Computed values

| compound | symmetry | theory | remark | energy of mixing from CuS2 and CuSe2 in the Pnnm structure [meV/atom] |
|---|---|---|---|---|
| CuSeS | Pmn21 | r²SCAN | doubtful: it includes the strain energy of another functional's geometry | 15.01 |